First-principles data

r2SCAN+rVV10 run on Pd7Mn (space group Fm-3m, No. 225) finished: theoretical VBM–CBM gap = 0.00 eV
HSE06 run on Bi3AsTe3S3 (space group Cm, No. 8) finished: theoretical VBM–CBM gap = 0.62 eV